Relaxed structures from a DFT study of the gas-phase oxidative addition RuCl2(CO)2 + H2O → RuH(OH)Cl2(CO)2

They can include metastable forms and fragments. Learned potentials proposed many of the starting structures.

A free molecule (2 C, 2 Cl, 2 H, 3 O and 1 Ru atoms, singlet), relaxed in ωB97X-D3(BJ):
10
pbc="F F F"
Ru 0.117 0.122 -0.223
C 0.554 -0.275 1.636
O 0.858 -0.563 2.683
C -1.8 0.423 -0.084
O -2.914 0.59 -0.002
Cl 0.412 2.192 0.785
Cl 2.391 -0.252 -0.593
H -0.275 -1.334 0.172
O -0.116 -0.372 -2.006
H 0.775 -0.532 -2.368

The reactants' complex (2 C, 2 Cl, 2 H, 3 O and 1 Ru atoms, singlet), relaxed in ωB97X-D3(BJ):
10
pbc="F F F"
Ru -0.358 0.073 0.001
C -1.845 -0.612 -0.892
O -2.752 -1.027 -1.435
C 0.688 -1.104 -0.883
O 1.365 -1.841 -1.433
Cl -0.123 1.923 -1.372
Cl -0.725 -1.112 1.957
O 1.258 0.96 1.104
H 1.141 0.837 2.06
H 1.352 1.902 0.893
